1. CaCo(PO4)2 (C2/m): r2SCAN+U mean Bader atomic volume of calcium 12.2 Å^3, mean Bader atomic volume of cobalt 7.4 Å^3, mean Bader atomic volume of phosphorus 2.8 Å^3, mean Bader atomic volume of oxygen 14.8 Å^3